formula & space group & theory & average volume per atom [Å³/atom] \\
\hline
Ag₃Cu₂Au₃S₄ & No. 166 & DFT (r2SCAN) & 19.5 \\